DFT results

When K2Sn2S3 (P21/c) is calculated with HSE06, the calculated min. direct gap is 2.62 eV.

In the lab, Al2S3 (P61) shows a band gap of 4.1 eV. We ran vdW-DF-cx on Al2S3 (R-3m, no. 166) and found that its calculated min. direct gap is 1.79 eV.